{"formula": "the gas-phase ligand exchange Al(CH3)2Cl + Si2H6 → AlH(CH3)2 + SiH3SiH2Cl", "xc": "PW6B95-D3(BJ)//ωB97X-D3(BJ)", "remark": "not checked against measurements", "reaction enthalpy at 298 K [kJ/mol]": 87.1}
{"formula": "the reaction Al(CH3)2ClF* + RuF4* → Ru(CH3)F4* + Al(CH3)ClF* on Al-terminated RuAl(100)", "xc": "harmonic transition-state theory on RPBE//rev-vdW-DF2", "remark": "the barrier may be too low, as DFT didn't follow the whole path", "log10 of the forward rate constant in s⁻¹ (200 °C, per site at unit coverages)": -3.8, "log10 of the forward rate constant in s⁻¹ (300 °C, per site at unit coverages)": -1.3, "log10 of the forward rate constant in s⁻¹ (400 °C, per site at unit coverages)": 0.6, "log10 of the backward rate constant in s⁻¹ (300 °C, per site at unit coverages)": 2.6}
{"formula": "amorphous InGaZnO4 of low density (5.53 g/cm³)", "case": "In atom (neighbours O at 2.05, 2.11 and 2.18 Å; nearest metal Zn at 3.30 Å; 2.51 Å from the defect) with the most spin in its sphere at an O vacancy holding one H (charge 0; as H on metal; the missing O was bonded to 3 In and 1 Ga; nearest metals Ga at 1.9 Å, In at 2.3 Å, In at 2.5 Å, In at 2.8 Å and In at 2.9 Å)", "xc": "HSE06 on r2SCAN geometries", "remark": "a learned potential made the glass; this form is never the stable one in HSE06", "net s spin on the atom (in its PAW sphere) [electrons]": 0.202, "net p spin on the atom (in its PAW sphere) [electrons]": 0.108, "net d spin on the atom (in its PAW sphere) [electrons]": -0.002}
{"formula": "Al(acac)Cl₂* → Al(acac)Cl* + Cl* on the Al/Rh-terminated RhAl(110) surface", "case": "acac: acetylacetonate", "xc": "harmonic transition-state theory on RPBE//rev-vdW-DF2", "remark": "the reactant is unbound in this method, so this means little", "log10 of the forward rate constant in s⁻¹ (200 °C)": 8.3, "log10 of the forward rate constant in s⁻¹ (300 °C)": 9.1, "log10 of the forward rate constant in s⁻¹ (400 °C)": 9.6}
{"formula": "*CH₃C(C)CH₂ → *CH₂CC + *CH₃ on β-Mo₂N(001) (Mo/N-terminated)", "xc": "rev-vdW-DF2", "remark": "not checked against measurements; the program warned about an electronic state", "reaction energy (each species adsorbed separately) [eV]": 0.01}
{"formula": "CHCHCCHCH adspecies on the Si termination of NiSi₂(111)", "xc": "rev-vdW-DF2", "net Bader charge on the adsorbate [e]": -2.11, "work function change on adsorption (one adsorbate per 1.15 nm²) [eV]": -0.37, "highest harmonic wavenumber of the adsorbate [cm-1]": 3060}
{"formula": "a free-standing (100) film of 8 cation layers cut from tetragonal (P42/nmc) HfO2", "case": "indexed on a 3.6 × 3.6 × 5.2 Å cell, at -1.5% biaxial strain, bare", "xc": "r2SCAN+rVV10", "remark": "not checked against measurements; the film left that phase as it relaxed, and what it became depends on the search", "mean cation Bader charge in cation layer 1 (counted from the surface, mean of both faces) [e]": 2.60, "mean cation Bader charge in cation layer 2 (counted from the surface, mean of both faces) [e]": 2.63, "mean cation Bader charge in cation layer 3 (counted from the surface, mean of both faces) [e]": 2.64, "mean cation Bader charge in cation layer 4 (counted from the surface, mean of both faces) [e]": 2.65}
{"formula": "Al₂O₃ layer on the (0001) surface of Al₀.₂₅Ga₀.₇₅N", "case": "Ga atom (bonded to 3 N at 1.87 to 1.90 Å; 2.2 Å from the defect's centre; 1.3 Å into the Al0.25Ga0.75N from the interface at the Ga face (0001) of Al0.25Ga0.75N) at an O vacancy (charge +2; 0.8 Å into the amorphous Al2O3 from the interface at the Ga face (0001) of Al0.25Ga0.75N) in a stack", "xc": "DFT-HSE06", "remark": "one small model of the interface; the glass has partly ordered", "intrinsic-atomic-orbital (IAO) charge of Ga (ground state) [e]": 0.93}
{"formula": "CH₃C(CH₃)NH adsorbed on the N-terminated (10-11) surface of ε-TaN", "xc": "optB88-vdW//rev-vdW-DF2", "remark": "the same calculation in rev-vdW-DF2 missed its lab check on binding energies", "harmonic free energy of adsorption at 10 Pa (200 °C) [eV]": -1.59, "harmonic free energy of adsorption at 10 Pa (300 °C) [eV]": -1.30, "harmonic free energy of adsorption at 10 Pa (400 °C) [eV]": -1.01}
{"formula": "the reaction Ru(dmbd)(CO)3(g) + 17/2 O2(g) → Ru(s) + 6 CO2(g) + 3 CO(g) + 5 H2O(g)", "case": "dmbd: 2,3-dimethylbutadiene", "xc": "ωB97M-V with measured sublimation enthalpies", "remark": "this method missed its lab check", "reaction enthalpy at 298 K [eV]": -35.25}
{"formula": "NaCl-type Al₀.₇₅Sc₀.₂₅N with 2.08% Ca and 2.08% Zr substitution on the cation sublattice", "case": "stress-free, one quasi-random Al34Sc12ZrCaN48 cell", "xc": "r2SCAN+rVV10", "remark": "this method missed its lab check", "energy relative to the wurtzite phase [meV per formula unit]": 166.4}
{"formula": "polar Pca2_1 ZrO₂(001) slab between the Ti faces of two TiN(111) electrodes shorted together", "case": "6 cation planes thick, rock-salt TiN strained to fit the film, abrupt single-domain model, polarization counted from cubic fluorite", "xc": "r2SCAN+rVV10", "remark": "the same calculation in HSE06 missed its lab check; the film is so thin that its interfaces distort its middle", "electron barrier (interface that the polarization points away from) [eV]": 0.64, "electron barrier (interface that the polarization points toward) [eV]": 0.35, "hole barrier (interface that the polarization points away from) [eV]": 3.71, "hole barrier (interface that the polarization points toward) [eV]": 4.00}